{"formula": "Ca3YPt4", "sg": "I4/mmm", "case": "[001] axis strained uniaxially by -0.75%", "xc": "r²SCAN", "average transverse strain [%]": 0.250}
{"formula": "Sr2Ru2CP2", "sg": "C2/m", "xc": "PBEsol+DMFT", "largest persistent d-electron local moment in the paramagnet [μ_B]": 0.044, "largest instantaneous d-shell magnetic moment [μ_B]": 1.480, "m*/m_band": 1.064}